DFT results

Crystal; Symmetry; Case; Functional; Remark; Result
Mo(321) surface step *Mo(acac)2 → *Mo(CH₃C(O)CHC(CH₂)O)(acac) + *H; -; acac: acetylacetonate; harmonic transition-state theory on optB88-vdW//rev-vdW-DF2; the same calculation in rev-vdW-DF2 missed its lab check on barriers; "log10 of the forward rate constant in s⁻¹ at 200 °C 12.7; log10 of the forward rate constant in s⁻¹ at 300 °C 12.9; log10 of the forward rate constant in s⁻¹ at 400 °C 13.0; base-10 logarithm of the per-site reverse rate constant in s⁻¹ at 300 °C and unit coverages 5.2"
the reaction Me-amd* → CH3NC(CH2)NCH3* + H* on Si-terminated IrSi(011) (axes b < a < c); -; Me-amd: N,N'-dimethylacetamidinate; rev-vdW-DF2; not checked against measurements; reaction energy E_rxn, non-interacting separate adsorbates 0.65 eV
the gas-phase reaction CoCp(CO)2 + Si(OH)4 → Co(OSi(OH)3)(CO)2 + CpH; -; "second reactant: a molecular model of a silanol, in a model with no Si-H; surface modeled: silica"; r2SCAN-D4//ωB97X-D3(BJ); "not checked against measurements; the saddle lies below the separated products"; Δ‡H at 298 K (triplet PES, referenced to separated reactants) 115.4 kJ mol⁻¹
m-hafnia; -; hafnium-site beryllium, total magnetic moment 0 μB for q = 0 and 1 μB for q = -1, metastable configuration at q = -1; DFT (r2SCAN); "it has rearranged away from the named sites; the same atoms are lower as another defect; one charge is never the lowest (negative U); the carrier changes its orbital on the way; one vibration describes it poorly; from an extrapolated curve; such barriers missed their lab check, and real ones can be far lower"; "classical electron-capture energy barrier from the crossing of the configuration-coordinate curves, initial charge 0 0.01 eV; Marcus barrier for electron capture in charge state 0 0.04 eV"
(Sc, P) co-doped monoclinic HfO₂ (P21/c) with 9.38% Sc and 9.38% P on the cation sites; -; zero stress, one Hf₂₆Sc₃P₃O₆₄ special quasirandom structure (SQS); r2SCAN+rVV10; -; "effective coordination number of oxygen 2.8; mean bond length around O 2.008 Å"
adsorbate-free α-Al₂O₃(0001); -; "band of the antisymmetric C-H stretch of CH3 bonded to Si (the higher in wavenumber of 2 such; 3 modes per cell) at the reacting site after the step SiMe3(NMe2) → SiMe3* + NMe2*, 1.4 nm² per periodic cell"; DFT (PBEsol); "not checked against measurements; the product may have lower forms"; infrared band strength per cell for out-of-plane polarisation 0.1 km/mol
transition state of the gas-phase ligand exchange Ir(EtCp)(cod) + Al(CH3)3 → Ir(CH3)(cod) + Al(EtCp)(CH3)2; -; "singlet path, step 1 of 2; cod: 1,5-cyclooctadiene"; ωB97X-D3(BJ); -; "iridium–carbon distance for the bond that the reaction cleaves 2.18 Å; Mayer bond order of the Ir–C bond broken in the reaction 1.47; aluminum–carbon distance for the bond that the reaction cleaves 1.99 Å; Mayer bond order of the Al–C bond broken in the reaction 0.90; Ir–C separation for the bond created by the reaction 2.74 Å; Mayer bond order of the Ir–C bond formed in the reaction 0.21"
InAs (indium arsenide); F4̄3m; Mn_In at the (110) APB, laterally displaced from the ideal structure, net charge -1 e (e > 0); DFT (r2SCAN); -; "manganese Bader net charge at the nearest site to the fault plane 0.84 e; distance between manganese and its closest atom, for Mn on the site nearest the fault plane 2.508 Å; Q_Bader(Mn), far from the fault 0.97 e; shortest interatomic distance to Mn at a site far from the fault 2.542 Å"
eta-MgZn2; P63/mmc; r2SCAN structure; LAK; -; average carrier speed at the Fermi level 9.09 ×10⁵ m/s
Li₂CuP; P6₃/mmc; geometry optimized at the r²SCAN level; hybrid DFT (HSE06); -; average carrier speed at the Fermi level 5.46 ×10⁵ m/s
CF₄* dissociation to CF₃* + F* at the (111) surface of copper; -; -; optB88-vdW//rev-vdW-DF2; the same calculation in rev-vdW-DF2 missed its lab check; "forward barrier Ea,fwd, referenced to the adsorbed reactant 1.74 eV; transition-state energy relative to the gas-phase reactant 1.54 eV"
pristine TiN(100); -; "reaction Mo(PhEt)2 → Mo(PhEt)* + PhEt* (Mo(PhEt)2 = bis(ethylbenzene)molybdenum) at a full inhibitor layer of ethanol (bound by EtOH → C2H5O* + ½ H2; 6.7 per nm²), less one molecule per cell,, at a gas pressure of 10 Pa, in a 1.78 nm² simulation cell"; transition-state theory on r2SCAN+rVV10; "not checked against measurements; from a constrained structure, not a true saddle; with estimated vibrations"; "log10 of the first-order pre-exponential factor for reaction of the adsorbed species in s⁻¹ at 250 °C 12.8; log k (base 10, k in s⁻¹) for the surface reaction from the adsorbed state at 250 °C -16.4"